Simulation summary

Calculations on the (110) surface of ZnAgTe₂ [No. 122] (film thickness 8.8 Å) with PBEsol yield a work function of 5.32 eV.
Calculations on the (100) surface of ordered PbSe₀.₅Te₀.₅ [No. 141] (film thickness 12.6 Å) with PBEsol yield an ionization potential of 4.45 eV.
Calculations on an Ag substitutional on Pd in SnPdS₄ [No. 10] (Ag doping level: 25%) with r²SCAN+D3(BJ) yield a lattice constant a of 5.353 Å, a lattice constant b of 3.641 Å, a lattice constant c of 6.278 Å, a mean distance from the doped site to its 6 nearest neighbours of 2.640 Å and a change in volume per atom of -0.658 %.
Calculations on the (100) surface of CoLuO₃ perovskite (film thickness 5.4 Å) with HSE06 yield an ionization potential of 6.64 eV.
With HISS, we obtain for neutral N at an interstitial site in SnTiMg₂ [No. 123] (supercell of 32 atoms) a density of states within about 0.4 eV of the Fermi level of 0.410 states/eV per atom.
With r2SCAN, we obtain for the (110) surface of BiFeBa₂O₆ [No. 225] (film thickness 5.8 Å) (remark: not the ground state) an electron affinity of 4.28 eV.
Calculations on the neutral Zn vacancy in Zn₂MgS₃ [No. 36] (supercell of 48 atoms) with r²SCAN+D4 yield a net spin moment of the cell of 1.972 μB and a largest spin moment on one atom of 0.282 μB.
Calculations on the neutral Pt vacancy in In₅Pt [No. 140] (supercell of 24 atoms) with r²SCAN+SOC yield a density of states within about 0.4 eV of the Fermi level of 0.322 states/eV per atom.
Calculations on a neutral Sc-on-Rh antisite in Sc5Rh2Au [Fmmm] (32-atom cell) with r²SCAN-L yield a density of states within about 0.4 eV of the Fermi level of 1.074 states/eV per atom.
With r2SCAN, we obtain for SnLaMg [No. 139] a volume of 29.0 Å³/atom.
Calculations on GaAl₂Te₃ [No. 12] with PET-OMat-S (machine-learned potential) yield a shear modulus (Hill average) of 24.84 GPa, a Young's modulus (Hill average) of 63.07 GPa, a highest zone-centre vibration of the computed cell of 268.1 cm⁻¹, a Poisson's ratio (Hill average) of 0.270, a longitudinal speed of sound in a polycrystal of 3.799 km/s and a transverse speed of sound in a polycrystal of 2.134 km/s.
Calculations on the (0001) surface of Cu₃YMg₃ [No. 176] (film thickness 10.9 Å) with r²SCAN+SOC yield a surface energy of 1.12 J/m2.
With PBEsol, we obtain for a Si substitutional on P (site 2 of 2) in RbP₂H₃O₆ [No. 2] (substituted fraction x = 1/4) a substitution energy of 0.91 eV.
With HSE06, we obtain for a Sr substitutional on K in Sc₂K₂As₂O [No. 139] (substituted fraction x = 1/10) a calculated widest gap near the Fermi level of 0.616 eV and a calculated gap between filled and empty levels of 0.000 eV.
Calculations on SnRhU [No. 189] with PBEsol yield a volume of 20.2 Å³/atom.
Calculations on the (110) surface of Zr4FeGa [P4/mcc] (4.6 Å film) with r²SCAN+rVV10 yield a work function of 3.47 eV.